Calculated properties

Q: What does r2SCAN molecular dynamics give for one impact of a neutral 50 eV Ne atom on bare Si(100), with buckled dimers (p(2×2)) (incident along the normal, on a line that passes 1.79 Å from Si at the top and 0.84 Å from Si 1.4 Å below the top, slab at 0 K, depths below the host's highest atom, negative above it) (remark: one trajectory, not a mean)?
A: The gain in potential energy (at 0.6 fs) is 0.03 eV, the gain in potential energy (at 3.6 fs) is 0.17 eV, the gain in potential energy (at 6.6 fs) is 0.71 eV, the gain in potential energy (at 9.6 fs) is 2.15 eV, the gain in potential energy (at 12.6 fs) is 5.03 eV and the gain in potential energy (at 15.8 fs) is 10.39 eV.